Simulation summary

PBE0-D3(BJ)/SMD//B3LYP-D4 predicts that the oxidation of the Si–Ge bond in Si(GeH$_{3}$)$_{3}$-GeH$_{3}$ (a cluster model of SiGe) by aqueous H$_{2}$O$_{2}$ in the presence of F⁻ (multi-step oxidation pathway, 3 extra explicit waters, 1 mol L⁻¹ pre-associated etchant) (remark: this method missed its lab check; the change with temperature is unreliable; ωB97M-V's barriers for Ge and SiGe are far above those from measured etch rates) has a decadic logarithm of the Eyring–Polanyi rate per bond in s⁻¹ at 80 °C with the pre-formed etchant complex at 1 mol dm⁻³ of -4.4.